First-principles data

When near-surface S out-diffusion in tetragonal WSi$_2$(112) (Si-terminated) (1.2 S atoms/nm², from its most stable site 2.15 to 4.3 Å deep to that up to 2.15 Å deep) is calculated with RPBE on rescaled rev-vdW-DF2 geometries (remark: not checked against measurements; metastable, as a structure with a displaced host atom lies over 1 eV lower; a lower route may have been missed; the saddle leads to a state with a displaced host atom; not the effective barrier, as the route passes a lower minimum that would trap the atom), the energy of the saddle point relative to the starting site, without zero-point energy is 0.58 eV. When layered hexagonal (held flat) Al0.75Sc0.25N with Mg on 2.08% of the cation sites and Hf on 2.08% of the cation sites (stress-free, one quasi-random Al34Sc12HfMgN48 cell) is calculated with HSE06 on r2SCAN+rVV10 geometries (remark: not checked against measurements), the valence band offset relative to the wurtzite phase (anion-aligned) is 1.22 eV and the lowest unoccupied level relative to that of the wurtzite phase, aligned at the anions is -0.45 eV. We ran r2SCAN on a Zn atom (neighbours O at 1.89, 1.97 and 2.06 Å; H at 1.60 Å; nearest metal Zn at 2.80 Å; 1.6 Å from the defect) at interstitial H (charge -1; as H on metal; nearest metals Zn at 1.6 Å, In at 2.0 Å, Zn at 2.4 Å, Zn at 2.7 Å and Zn at 3.1 Å) in amorphous indium zinc oxide with an atomic In:Zn ratio of 1:1 (remark: not checked against measurements; a learned potential made the glass; usually not the lowest form at this charge; includes a lasting rearrangement of the glass; without the cell's charged background, about 0.2 eV higher per unit of positive charge; with the core hole its sign may differ) and found that its initial-state Zn 1s core-level binding energy shift relative to the Zn average in the defect-free film is 0.34 eV and its defect-induced initial-state shift in the Zn 1s binding energy of the same atom is 0.28 eV. We ran PBEsol ΔSCF on r2SCAN geometries on a C–La defect pair (C$_{\mathrm{O}}$–La$_{\mathrm{Hf}}$) in ordered Hf$_{0.5}$Zr$_{0.5}$O$_2$ in Pc (polar orthorhombic phase, Hf and Zr in alternate (001) planes, charge +1, on the O site with 2 Hf at 2.12 to 2.24 Å and 2 Zr at 2.15 to 2.26 Å, atom: C with 2 O at 1.49 to 1.50 Å, 2 Zr at 2.16 to 2.36 Å, 1 Hf at 2.48 Å and 1 La at 2.77 Å, part of the defect) (remark: such values missed their lab check) and found that its C 1s BE shift referenced to the carbon-on-oxygen defect with charge -2 is 5.38 eV. We ran ωB97M-V//r2SCAN+rVV10 on the ligand transfer F* + AlH(CH3)2 → H* + AlF(CH3)2, which hands H to a top Zr atom (originally bonded to 6 F) on β-ZrF$_4$ ($\bar{1}$11) facet (1.80 nm² cell) (remark: not checked against measurements) and found that its binding energy of the reactant on the surface before reaction (negative if bound) is -1.52 eV, its energy change of reaction, separated reactants to products after desorption is 0.49 eV, its reaction energy before product desorption, relative to the separated reactants is -1.22 eV, its E$_{des}$ of the gaseous product is 1.72 eV and its ΔE$_r$ between separated reactants and separated products, surface in its lowest-lying structure found is 0.45 eV. When Mn in bcc Mo (at the Σ13 (431)[$\bar{1}$11] STGB) (substituting for Mo, 0.99 solute atoms per nm²) is calculated with PBEsol + Landauer transport (remark: the same calculation in r2SCAN missed its lab check on pure metals' clean boundaries; what a magnetic solute adds depends strongly on the functional; the functionals differ on the solute's moment; may not be converged), the spin-up areal resistance is 1.58 fΩ m² and the spin-resolved specific resistance (spin down) is 1.54 fΩ m². We ran r2SCAN+rVV10 + harmonic transition-state theory on rescaled rev-vdW-DF2 geometries and vibrations on inward migration of nitrogen at the Al/Rh-terminated (110) surface of RhAl (1.3 N atoms/nm², from its most stable site on the surface to that up to 2.15 Å deep) (remark: not checked against measurements) and found that its log₁₀ k (T = 200 °C, k in s⁻¹) is -9.4, its log₁₀ k (T = 300 °C, k in s⁻¹) is -5.5 and its log₁₀ k (T = 400 °C, k in s⁻¹) is -2.8. When Fe hopping between interstitial positions in α-quartz germanium(IV) oxide in P3$_1$21 (path: the lowest for long-range travel along one line, charge +3) is calculated with HSE06 (remark: the supercell may bias an open shell's anisotropy; not checked against measurements), the rate of change of the diffusion barrier with equibiaxial tensile strain in the (001) plane is -61 meV/%, the (∂E$_m$/∂ε)_min over orientations, uniaxial stress along [100], tension positive is -44 meV/% and the maximum strain derivative of the migration barrier over orientations, uniaxial stress along [100] (tensile strain positive) is 10 meV/%. When K incorporated on the Os sublattice (K$_{\mathrm{Os}}$) in AlOs in Pm$\bar{3}$m is calculated with RPBE on r2SCAN geometries (remark: not checked against measurements), the heat of solution of potassium (references: bulk K and bulk Os) is 5.46 eV. When a Mg–N defect pair (Mg$_{\mathrm{In}}$–N$_{\mathrm{O}}$) in bixbyite diindium trioxide (charge +1, spin 1/2, on the In site with 6 O at a mean 2.19 Å, about C1 symmetry, nucleus: N with 1 O at 1.37 Å, 2 In at 2.27 to 2.29 Å and 1 Mg at 2.34 Å, part of the defect and with the most spin) is calculated with DD-PBE0 on HSE06 geometries, the a$_{iso}$(¹⁴N) is 28.2 MHz, the ¹⁴N anisotropic hyperfine constant b (A∥ = a + 2b) is 34.6 MHz, the quadrupolar coupling constant C$_Q$ for nitrogen-14 is -5.70 MHz and the net spin within the atom's Voronoi cell is 0.677 electrons. We ran r2SCAN on HSE06 geometries on Au on Si's site next to Ge on Si's site in diamond cubic Si in Fd-3m (charge +1, spin 1, about Cs symmetry, nucleus: Si with 3 Si at 2.34 to 2.36 Å and 1 Au at 2.43 Å, 2.43 Å from the atom with the most spin) (remark: the ground state is unsure) and found that its net spin within the atom's Voronoi cell is 0.257 electrons. We ran LDA on PBEsol geometries on randomly placed interstitial O atoms in Co2Si in Pnma (6.2 per 100 lattice sites, begun with parallel moments) (remark: any ferromagnetism of this host is weak, and may not be real) and found that its density of states at the Fermi level is 0.90 states/(eV atom). We ran HSE06 on a Cu–Na defect pair (Cu$_{\mathrm{Zn}}$–Na$_{\mathrm{Zn}}$) in zinc monoxide (ZnO) (charge -1, spin 1/2, about Cs symmetry, nucleus: Zn with 4 O at 1.95 to 1.98 Å, 3.25 Å from the atom with the most spin, mean of 2 alike) and found that its quadrupole coupling constant of ⁶⁷Zn is 2.51 MHz, its EFG asymmetry parameter η is 0.84 and its net spin within the atom's Voronoi cell is -0.001 electrons. When an In–vacancy defect pair (In$_{\mathrm{Ga}}$–Va$_{\mathrm{Ga}}$) in β-gallium sesquioxide (charge -1, spin 1, on the Ga site with 4 O at a mean 1.84 Å and the Ga site with 6 O at a mean 2.00 Å, about Cs symmetry, nucleus: Ga with 6 O at 1.91 to 2.09 Å, 1.98 Å from the atom with the most spin, mean of 2 alike) is calculated with DD-PBE0 on HSE06 geometries (remark: the isotropic part lacks core polarization), the A$_{iso}$(⁶⁹Ga) is -42.0 MHz and the b(⁶⁹Ga) (axial hf term, A∥ = a + 2b) is -0.23 MHz. When C incorporated on the Al sublattice (C$_{\mathrm{Al}}$) in aluminium nitride (AlN) (net spin 1 μB at charge 0 and 0 μB at charge -1) is calculated with r2SCAN (remark: this method missed its lab check), the E(−/0) - E$_{VBM}$ is 3.47 eV and the E$_{CBM}$ - E(−/0) is 1.44 eV. We ran r2SCAN on a V_O–2H complex near the o-HfO$_2$(100)/a-SiO$_2$ interface (0.7 Å into the orthorhombic HfO2 from interface 1) (remark: one site in one model; a lower state of another sort isn't counted; the passivant doesn't stay bonded at the defect; its depth differs with its charge; not checked against measurements) and found that its binding energy (positive if bound) relative to 2 separate atoms of interstitial H 6.1 Å into the orthorhombic HfO2 (Fermi level at the VBM of orthorhombic HfO2) is 0.17 eV. We ran r2SCAN on the 24 Ga atoms in a-In–Ga–Zn–O with cation ratio In:Ga:Zn = 3:2:1 (defect-free, quenched sample 3) (remark: not checked against measurements; a learned potential made the glass) and found that its average initial-state Ga 1s binding energy shift of the 14 atoms coordinated by 4 O, relative to the average over all Ga atoms is 0.06 eV and its average initial-state Ga 1s binding energy shift of the 10 atoms coordinated by 5 O, relative to the average over all Ga atoms is -0.08 eV. We ran r2SCAN on Ag segregant at the N-terminated Ru(0001)/TiN(111) coincidence interface (one solute atom per 1.01 nm², matched at 16:13 surface cells, rotated by 13.9°, TiN strained by 0.3% and 0.3%) (remark: not checked against measurements; an idealized interface, with no sites tried inside the TiN) and found that its solute segregation energy to the free Ru fracture surface relative to a substitutional site in bulk Ru (negative if bound) is -1.91 eV. We ran RPBE//rev-vdW-DF2 on the reaction Hf(HCl)Cp(NH)Cl* → HfCp(NH)Cl* + HCl* on Hf/N-terminated HfN(100) (remark: only an estimate, as no saddle converged; a reactant or product has no intact minimum; the top lies below the separated reactants or products) and found that its E$_{TS}$ − E$_{IS}$, with the adsorbed reactant as initial state is -0.03 eV. We ran PBEsol on the band of the symmetric Si-H stretch of SiH2 bonded to two Si (one mode per cell) at the reacting site after the step Si2H6(g) → Si2H5* + H* (at the two atoms of one dimer (bare Si and bare Si)) on clean Si$_{0.5}$Ge$_{0.5}$(001)-2×1 slab (2.5 nm² cell) (remark: the product may have lower forms) and found that its mean bond length ⟨r⟩ of the stretching bonds is 1.503 Å. We ran r2SCAN+rVV10 on the band of the Al-O stretch of OH bonded to two Al and Mo (mixed with the bend of OH bonded to two Al and Mo; antisymmetric Mo-O stretch of O bonded to two Al and Mo; one mode per cell) at the reacting site before the step O-H* + (O)2MoF4* → (O)3MoF3* + HF (earlier: MoF6 binds at O-H and loses F as HF, then the grafted group loses F as HF to another O-H) on hydroxylated alpha-Al$_2$O$_3$ (0001) carrying 15.3 × 10¹⁴ bridging OH/cm² (1.4 nm² cell) (remark: such values missed their lab check in r2SCAN+rVV10; less sure, as it couples to atoms that were held) and found that its harmonic vibrational wavenumber ν̃ is 697 cm^-1. We ran RPBE//rev-vdW-DF2 on AlH(CH$_3$)$_2$* → Al(CH$_3$)$_2$* + H* on Al/Sc-terminated Al$_3$Sc(111) with 2.5 Me-amd per nm² (2.03 nm² cell, Me-amd: N,N'-dimethylacetamidinate) (remark: the clean surface was searched harder than the layer; the clean surface's cell may differ in width) and found that its ΔE$_{TS}$ relative to the clean surface (gas-phase reference for both) is 1.46 eV. When the gas-phase oxidative addition Ru(chd)(CO)2 + PH3 → RuH(PH2)(chd)(CO)2 (chd: 1,3-cyclohexadiene) is calculated with ωB97M-V//ωB97X-D3(BJ) (remark: this method missed its lab check on transition metals' reaction enthalpies; a species has a lower, rearranged form; the path may end in a higher isomer of the product), the heat of reaction ΔH at 298 K is -77.6 kJ/mol, the reaction Gibbs free energy (T = 100 °C, p = 1 bar) is -16.3 kJ/mol, the reaction Gibbs free energy (T = 200 °C, p = 1 bar) is 0.0 kJ/mol, the reaction Gibbs free energy (T = 300 °C, p = 1 bar) is 16.1 kJ/mol and the reaction Gibbs free energy (T = 400 °C, p = 1 bar) is 32.0 kJ/mol. We ran r2SCAN+rVV10 on rock-salt AlN co-doped with 8.33 at.% Mg and 8.33 at.% Ge (cation basis) (stress-free, one quasi-random Al40Mg4Ge4N48 cell) and found that its effective coordination number of nitrogen is 5.9 and its mean bond length at N sites is 2.029 Å. We ran r2SCAN on HSE06 geometries on Pd on Mg's site in MgO in Fm-3m (charge -1, spin 1/2, about D4h symmetry, nucleus: Mg with 6 O at 2.09 to 2.13 Å, 2.95 Å from the atom with the most spin, mean of 4 alike) and found that its magnesium-25 quadrupole coupling constant eQV_zz/h is -1.64 MHz and its net spin within the atom's Voronoi cell is -0.002 electrons. We ran r2SCAN on a Zn atom (bonded to 4 O; 3.82 Å from the defect) at an O vacancy (charge 0; the missing O was bonded to 2 Ga and 1 Zn; nearest metals Ga at 1.6 Å, Ga at 1.7 Å, Zn at 2.7 Å, Ga at 3.4 Å and Zn at 3.5 Å) in a-In–Ga–Zn–O with cation ratio In:Ga:Zn = 2:3:1 (remark: not checked against measurements; a learned potential made the glass; with the core hole its sign may differ) and found that its initial-state Zn 1s core-level binding energy shift relative to the Zn average in the defect-free film is 0.06 eV and its defect-induced initial-state shift in the Zn 1s binding energy of the same atom is 0.08 eV. When migration of Cl atoms along the symmetric Σ7 [$\bar{1}$11] tilt grain boundary on the (321) plane in fcc Ir is calculated with r2SCAN (remark: this method missed its lab check), the E(substitutional Cl) − E(most stable Cl state there) is 0.02 eV and the energy of the Cl_Ir–V_Ir pair relative to the most stable Cl state there is 0.00 eV. We ran harmonic transition-state theory on RPBE//rev-vdW-DF2 on the reaction CoCp(CO)2* → CoCp(CO)* + CO* on Si-terminated CoSi2(111) precovered with 2.0 (Cp) per nm² (1.49 nm² cell) (remark: the layer rearranges into a higher form than its reference, and a lower one may exist; the search may have missed a lower arrangement of the layer; may be too fast, as any rise to the separated fragments isn't counted; the reactant is unbound in this method, so this means little) and found that its log10 k$_{fwd}$ (s⁻¹) at 200 °C is 7.7, its log10 k$_{fwd}$ (s⁻¹) at 300 °C is 8.6 and its log10 k$_{fwd}$ (s⁻¹) at 400 °C is 9.3. We ran r2SCAN+rVV10 on the short-circuited Ru(0001)/Pca2_1-Hf$_{0.5}$Zr$_{0.5}$O$_2$(111)/Ru(0001) heterostructure (6 cation planes thick, ordered alloy, hcp Ru strained to fit the film, abrupt single-domain model, polarization counted from cubic fluorite, with Mo in place of all the outermost cations and 1 O added for each outermost cation at its top interface, polarized toward the top interface, at the interface that the polarization points toward) (remark: not checked against measurements; the film became distorted at an interface; the film reconstructed here) and found that its areal density of O(film)–Ru(electrode) contacts is 15.5 per nm², its shortest O(film)–Ru(electrode) distance is 1.91 Å, its mean interfacial bond length between film O and electrode Ru is 2.04 Å, its areal density of Mo(film)–Ru(electrode) contacts is 15.5 per nm², its shortest Mo(film)–Ru(electrode) distance is 3.32 Å and its mean interfacial bond length between film Mo and electrode Ru is 3.45 Å. We ran optB88-vdW on rev-vdW-DF2 geometries on an ordered monolayer of the amine C12H27N (R-NH2 → RNH2*, R = dodecyl) on uncoated θ-TaN(0001) whose outermost layer is Ta (remark: this kind of calculation missed its lab check) and found that its packing density with the lowest energy per molecule among 3.84, 4.48 and 5.38 is 3.84 molecules/nm². We ran LAK ΔSCF on r2SCAN geometries on the O atom (of those within 4 Å) whose 1s level changes most at an O vacancy holding one H (charge +1) in amorphous In-Ga-Zn oxide (In:Ga:Zn = 5:1:6) (remark: not checked against measurements; a learned potential made the glass; some sites include a lasting rearrangement of the glass) and found that its dispersion (1 s.d.) of oxygen 1s core-level shifts among 21 sites is 0.41 eV. We ran r2SCAN with HSE06 band edges on Na incorporated on the In sublattice (Na$_{\mathrm{In}}$) in ordered In$_{0.25}$Al$_{0.75}$P in P$\bar{4}$3m (an ordered alloy) (remark: such peaks were too low in GaN) and found that its photoluminescence peak energy for radiative recombination of a conduction-band electron with the defect in charge state -1 is 1.12 eV.